Simulation summary

r2SCAN molecular dynamics gives the recoil ejection of O from the surface of clean MgO(100) surface (kick 25° from the outward normal at a random open azimuth to the O atom, which has 5 O-Mg bonds to the surface and is outermost, 1.41 nm² cell at 0 K, one trajectory after a recoil of 13.17 eV) a kinetic energy of O along the surface normal at t = 43.91 fs of 2.37 eV, a kinetic energy of O along the surface normal at t = 54.09 fs of 1.93 eV and a kinetic energy of O along the surface normal at t = 64.94 fs of 1.67 eV.

r2SCAN molecular dynamics predicts that the recoil ejection of O from the surface of fluorinated monoclinic HfO2(001), with 7.6 bridging F per nm² (kick along the outward normal to the O atom, which has 2 O-Hf bonds to the surface and lies 0.21 Å below the highest atom, 1.06 nm² cell at 0 K, one trajectory after a recoil of 10.74 eV) has a kinetic energy of O along the surface normal at t = 4.87 fs of 8.81 eV, a kinetic energy of O along the surface normal at t = 10.62 fs of 5.41 eV, a kinetic energy of O along the surface normal at t = 16.82 fs of 3.19 eV, a kinetic energy of O along the surface normal at t = 26.09 fs of 2.20 eV, a kinetic energy of O along the surface normal at t = 37.24 fs of 1.49 eV and a kinetic energy of O along the surface normal at t = 50.46 fs of 1.06 eV.

r2SCAN molecular dynamics gives the recoil ejection of O from the surface of initially bare W(110), then modified (added O: 4.7 per nm²) (kick along the outward normal to the O atom, which has 3 O-W bonds to the surface and lies 0.01 Å below the highest atom, 0.85 nm² cell at 0 K, one trajectory after a recoil of 7.779 eV) a kinetic energy of O along the surface normal at t = 5.76 fs of 6.12 eV, a kinetic energy of O along the surface normal at t = 12.83 fs of 3.31 eV, a kinetic energy of O along the surface normal at t = 22.98 fs of 1.55 eV, a kinetic energy of O along the surface normal at t = 34.59 fs of 0.92 eV and a kinetic energy of O along the surface normal at t = 52.06 fs of 0.57 eV.

r2SCAN molecular dynamics gives the recoil ejection of O from the surface of α-cristobalite SiO2(101) at a coverage of 4.9 Cl/nm² (kick along the outward normal to the O atom, which has 2 O-Si bonds to the surface and lies 1.87 Å below the highest atom, 1.63 nm² cell at 0 K, one trajectory after a recoil of 11.28 eV) a kinetic energy of O along the surface normal at t = 4.75 fs of 9.34 eV, a kinetic energy of O along the surface normal at t = 10.37 fs of 5.37 eV, a kinetic energy of O along the surface normal at t = 18.59 fs of 2.02 eV, a kinetic energy of O along the surface normal at t = 28.8 fs of 1.13 eV, a kinetic energy of O along the surface normal at t = 45.35 fs of 0.58 eV and a kinetic energy of O along the surface normal at t = 66.35 fs of 0.39 eV.

r2SCAN molecular dynamics predicts that the recoil ejection of O from the surface of initially bare TiN(100), then modified (N replaced by O: 2.8 per nm²) (kick along the outward normal to the O atom, which has 5 O-Ti bonds to the surface and lies 0.14 Å below the highest atom, 0.71 nm² cell at 0 K, one trajectory after a recoil of 9.485 eV) has a kinetic energy of O along the surface normal at t = 49.74 fs of 1.60 eV and a kinetic energy of O along the surface normal at t = 62.43 fs of 1.34 eV.

r2SCAN molecular dynamics predicts that the recoil ejection of O from the surface of clean NiO(100) surface (kick along the outward normal to the O atom, which has 5 O-Ni bonds to the surface and is outermost, 1.38 nm² cell at 0 K, one trajectory after a recoil of 7.579 eV) has a kinetic energy of O along the surface normal at t = 67.01 fs of 0.62 eV and a kinetic energy of O along the surface normal at t = 88.01 fs of 0.45 eV.